DFT results

Formula, System, Theory, Remark, Log10 of the rate constant of the forward reaction in s⁻¹ (250 °C)
amorphous HfO2 with 6.7 OH per nm², "reaction C4H7O2* + H* → C3H8 + CO2* at a full inhibitor layer of butanoic acid (bound by nPrCOOH + OH* → C4H7O2* + H2O; 5.0 per nm²), 1.19 nm² cell", transition-state theory on ωB97M-V//r2SCAN+rVV10, r2SCAN+rVV10 missed its lab check on layers' densities and losses; one patch of a glass that a learned potential made; with estimated vibrations, -18.3